Simulation summary

Formula & Symmetry & Case & Functional & Remark & Result \\
\hline
Li3N & P6/mmm & (11-20) surface, 12.6 Å film & r²SCAN+D3(BJ) & doubtful: it includes the strain energy of another functional's geometry & surface energy per unit area 1.16 J/m2 \\
MgZnSe$_{2}$ & P6$_{3}$mc & (10$\bar{1}$0) face, 3.6-Å-thick slab & PBE & - & surface energy per unit area 0.28 J/m2 \\
TaNbTe8 & P422 & (100) surface, 19.9 Å film & PBEsol & doubtful: it includes the strain energy of another functional's geometry & surface energy per unit area 0.18 J/m2 \\
Bi$_{7}$Sb & R3m & germanium at the bismuth position (GeBi) (site 2 of 3), dopant: Ge, 7.14% & PBE & - & unit-cell parameter a 8.999 Å; unit-cell edge length c 12.04 Å; mean distance between the dopant and its 3 nearest neighbours 2.885 Å; per-atom volume change ΔV/V$_{0}$ -3.289 % \\